First-principles data

Formula; Space group; Theory; Average electron effective mass [m₀]
orthorhombic K2PbO3; Cmc21, No. 36; r2SCAN meta-GGA; 0.53
monoclinic CsAg(NO3)2; C2/m, No. 12; r2SCAN meta-GGA; 4.00
trigonal TlErSnCl6; P312, No. 149; r²SCAN+rVV10; 1.60
monoclinic Cs6AuH5; C2/m, No. 12; r²SCAN+rVV10; 0.49
RbPt2O3; R-3m; r2SCAN meta-GGA; 3.00
orthorhombic AmZrO3; Pnma, No. 62; r2SCAN meta-GGA; 0.86
monoclinic Cu2SnS3; -; HSE06 + SOC; 0.14
Sr2MnS2F2; P-4m2; r2SCAN meta-GGA; 1.20
monoclinic RaMn(SO4)2; C2/m, No. 12; r²SCAN+U; 0.53
tetragonal Li3SbSe4; I-42m, No. 121; r²SCAN+rVV10; 0.84
orthorhombic MnScGaS4; Pnma, No. 62; r2SCAN meta-GGA; 0.99
Sr2MgWO6; Fm-3m; r2SCAN meta-GGA; 1.20
monoclinic Na2PrSmSe4; P2/m, No. 10; r²SCAN+rVV10; 0.52
orthorhombic La2YCuS5; Pnma, No. 62; r2SCAN meta-GGA; 0.73
RbTlWS4; P21/m; r²SCAN+rVV10; 1.20
rhombohedral Rb3KTl4Cl8; R-3m, No. 166; r²SCAN+rVV10; 0.51
rhombohedral LaAcH6; R-3m, No. 166; r2SCAN meta-GGA; 0.74
Np2O2BrCl; P4mm; r2SCAN meta-GGA; 1.40
C10H22PPt; P-1; r²SCAN+rVV10; 6.80
C5H8Cl3MnNO; P21/c; r²SCAN+rVV10; 16.00
CaY2O4; Pnma; r2SCAN meta-GGA; 0.96
cubic Rb4U3NbO12; Im-3m, No. 229; r²SCAN+U; 4.70
triclinic Cu2Co(AsO4)2; P-1, No. 2; r²SCAN+U; 9.70
monoclinic NaNpCl5; C2/c, No. 15; r²SCAN+rVV10; 8.70